Crystal & Space group & System & Method & Remark & Result \\
\hline
CaAuAs & P-6m2 & +3% strain applied along the [1-100] axis & HSE06 & without LO-TO splitting & maximum zone-center phonon frequency (no LO-TO splitting) 179 cm⁻¹ \\
Sc2AsPSe8 & C2 & - & r2SCAN+D3(BJ) & doubtful & electron effective mass m* 0.75 mₑ \\
HfZrMoPd & P4mm & - & r2SCAN & - & volume 18.3 Å^3/atom \\
Sc2Zn & I4/mmm & lattice parameters set to Hf2Zn values & PBEsol & - & basal-plane ρλ 14.27 10⁻¹⁶ Ω m²; product of resistivity and electron mean free path along the c direction 13.52 10⁻¹⁶ Ω m² \\
SiTe2 & I-42d & -0.8% uniaxial strain along [001] & PBEsol & - & lowest zone-centre optic mode frequency (negative when imaginary) 41.00 cm⁻¹; lattice thermal conductivity (κ_xx + κ_yy + κ_zz)/3 at 300 K 1.557 W/m·K; κ_L (⊥ c, 300 K) 1.391 W/m·K; c-axis lattice thermal conductivity at 300 K 1.890 W/m·K; average κ_L at 300 K (isotopically pure) 1.593 W/m·K \\
K2SrLa3Ca6 & I4mm & - & SOGGA & - & enthalpy of formation 0.16 eV atom⁻¹ \\
Ga6PAs4Sb & Pmm2 & - & PBEsol & without LO-TO splitting & maximum zone-center phonon frequency (no LO-TO splitting) 341 cm⁻¹ \\
HfMnAu4 & P4/mmm & at 16 GPa & MS-B86bl & - & total magnetic moment per atom 0.68 Bohr magnetons per atom \\
Pb2SnS2Te & P-3m1 & under 6 GPa pressure & r2SCAN & without LO-TO splitting & maximum zone-center phonon frequency (no LO-TO splitting) 241 cm⁻¹ \\
La4SiGeS2 & I-4m2 & - & PET-OMat-S (machine-learned potential) & - & enthalpy of formation -1.49 eV atom⁻¹ \\
LaAlCO & R-3m & - & PBEsol & - & electron effective mass m* 0.33 mₑ \\
Li2HfI6 & R-3 & - & vdW-DF & - & enthalpy of formation -1.42 eV atom⁻¹ \\
Nb3B4 & Immm & - & optB88-vdW & - & density of states within about 0.2 eV of the Fermi energy 0.310 states/eV per atom \\
Cd5S2Te3 & Imm2 & - & PBEsol & doubtful: the gap is so narrow that the bands may be inverted & m_h* (harmonic average over directions) 0.398 mₑ \\
Sn6TeSe3 & Amm2 & - & LDA & - & density of states within about 0.2 eV of the Fermi energy 0.383 states/eV per atom \\
Ca2AlN4 & I4/mmm & - & HSE06 & - & density of states within about 0.2 eV of the Fermi energy 0.591 states/eV per atom \\